Computed values

Within PET-MAD (a learned potential), Bi hopping along Si³⁺-O-Si⁴⁺ at a Si(111)/SiO2 interface, model A (across 33: Si-O-Si 149°) at -3.8% strain is found to have an energy of formation relative to the atom in the silicon crystal of 3.27 eV and a reaction energy of the hop of 3.40 eV.

Within a tunnelling model on r2SCAN (our DFT code, unrelaxed), the gallium impurity occupying silicon site 2 in plane 4, surrounded by 4 Si, at an amorphous Co0.50Si0.50 contact on silicon (sample 2) is found to have a log10(contact resistivity in ohm-cm²) of -9.42.

the As-for-Si substitution in layer 5 of wide a-Ti0.50(Si,Ge)0.50/Si0.5Ge0.5 interface sample 2 (site 1, NN: 1 Ge + 3 Si) was studied in r2SCAN meta-GGA, where its volume change on adding the dopant equals 2.65 Å³, its energy retained once the dopant has been removed equals 0.00091 eV and its abs(ΔV) remaining after removal of the dopant equals 0.040 Å³.

As substituting for Si in plane 4 (site 1, 4 Si neighbors) at the a-Ti0.50Si0.50/Si interface, wide sample 5 was studied in a tunnelling model on r2SCAN (VASP, relaxed), where its log10(contact resistivity in ohm-cm²) equals -9.42.

Within LDA (SIESTA, unrelaxed, basis: double-ζ polarised), a (10-15) GB in Ru is found to have a resistance-area product of 0.6762 fΩ m².

Within r2SCAN meta-GGA, a Σ9(114) tungsten grain boundary with hydrogen in interstice 1 and carbon in interstice 3 is found to have a segregation energy per point defect of -1.65 eV, an excess free volume of 0.504 Å and a resistance-area product of 1.312 fΩ m².

a Σ11(332) grain boundary in Cu was studied in r2SCAN meta-GGA, where its grain boundary energy equals 0.789 J/m^2, its excess free volume equals 0.243 Å and its resistance-area product equals 0.1839 fΩ m².

Sn for Ge in the film (site 4, with 2 Ti, 3 Ge and 1 Si as neighbours) at a contact of amorphous Ti0.33(Si,Ge)0.67 on Si0.5Ge0.5, sample 4 was studied in r2SCAN meta-GGA, where its volume change on adding the dopant equals 4.45 Å³, its energy retained once the dopant has been removed equals 0.0012 eV and its abs(ΔV) remaining after removal of the dopant equals 0.074 Å³.